Computed values

At the rSCAN level, SnO2 [P3221] (remark: doubtful: it includes the strain energy of another functional's geometry) shows a total-energy difference E − E_C2221 of -60.14 meV/atom.

At the DFT (PBEsol) level, SiO₂ [P6₂22] shows a total-energy difference E − E_C2221 of 6.49 meV/atom.

At the WC level, TaY₃O₇ [Cmcm] (remark: doubtful: it includes the strain energy of another functional's geometry) shows a total-energy difference E − E_C2221 of 2.54 meV/atom.

According to PBE+D3(BJ), ice VIII (H₂O) has a total-energy difference E − E_C2221 of 7.00 meV/atom.

At the DFT (PBEsol) level, cubic perovskite TiBaO₃ (remark: doubtful: it includes the strain energy of another functional's geometry) shows a total-energy difference E − E_C2221 of -7.79 meV/atom.